{"formula": "PdLi8O6", "sg": "R-3, no. 148", "xc": "r2SCAN", "convex hull distance ΔE_hull [meV atom⁻¹]": 4, "atomisation energy per atom [eV/atom]": 4.01, "ρ [g/cm^3]": 3.44}